1. NaAgBiCl$_6$ in C2/c, #15: r²SCAN+rVV10 energy above the convex hull 34 meV/atom, cohesive energy 2.82 eV per atom, ρ 3.86 g/cm^3, formation energy with SOC -1.134 eV per atom